| Compound | Symmetry | Case | Theory | Mean atomic volume [Å3/atom] |
|---|---|---|---|---|
| BiSb3Se6 | #160 | -4.5% biaxial strain in the (0001) plane | PBE+D3(BJ) | 26 |